Crystal; Symmetry; Case; Theory; Result; measured
FeSi; Pm-3m; -; isotropic Eliashberg theory in r²SCAN; isotropic Migdal–Eliashberg critical temperature 0.0 K; -
La6YCd; Fm-3m; -; isotropic Eliashberg theory in PBEsol; isotropic Migdal–Eliashberg critical temperature 5.5 K; -
BaGeSi; I41md; spin-orbit: if heavy; isotropic Eliashberg theory in r²SCAN; isotropic Migdal–Eliashberg critical temperature 1.9 K; -
AlTi4N5; I4/mmm; -; isotropic Eliashberg theory in PBEsol; isotropic Migdal–Eliashberg critical temperature 12.7 K; -
Pd12P2H5; Pmm2; spin-orbit: if heavy; isotropic Eliashberg theory in r²SCAN; isotropic Migdal–Eliashberg critical temperature 9.4 K; -
CaC6; P63/mmc; spin-orbit: if heavy; isotropic Eliashberg theory in r²SCAN; isotropic Migdal–Eliashberg critical temperature 13.8 K; CaC6 (R-3m): superconducting temperature 11.5 K (first stage)
ZrNbC2; P-3m1; spin-orbit: if heavy; isotropic Eliashberg theory in r²SCAN; isotropic Migdal–Eliashberg critical temperature 9.0 K; -
rock-salt scandium monoselenide; -; spin-orbit: if heavy; isotropic Eliashberg theory in r²SCAN; isotropic Migdal–Eliashberg critical temperature 10.2 K; -
Ta4W3; P6/mmm; spin-orbit: if heavy; Eliashberg theory (on r²SCAN's linear response, with PBEsol's spin-orbit correction); "isotropic Migdal–Eliashberg critical temperature 3.1 K; anisotropic Eliashberg T_c (r2SCAN, with any spin-orbit correction) 3.4 K; EPC constant λ 0.64; logarithmic average phonon frequency ω_log in r2SCAN, including any spin-orbit correction 14.3 meV; Sommerfeld constant from r2SCAN with any spin-orbit coupling correction included 26.39 mJ/(mol K²); clean-limit London penetration depth (r2SCAN, with any spin-orbit correction) 60 nm"; -
ZrHgCd2; P4/mmm; -; isotropic Eliashberg theory in r²SCAN; isotropic Migdal–Eliashberg critical temperature 0.4 K; -
In2Te; P-3m1; spin-orbit: if heavy; Eliashberg theory (on r²SCAN's linear response, with PBEsol's spin-orbit correction); "isotropic Migdal–Eliashberg critical temperature 1.0 K; anisotropic Eliashberg T_c (r2SCAN, with any spin-orbit correction) 1.0 K; EPC constant λ 0.57; logarithmic average phonon frequency ω_log in r2SCAN, including any spin-orbit correction 7.1 meV; Sommerfeld constant from r2SCAN with any spin-orbit coupling correction included 3.23 mJ/(mol K²); clean-limit London penetration depth (r2SCAN, with any spin-orbit correction) 56 nm"; -
Zr2Nb2In; P4/nmm; -; isotropic Eliashberg theory in r²SCAN; isotropic Migdal–Eliashberg critical temperature 10.0 K; -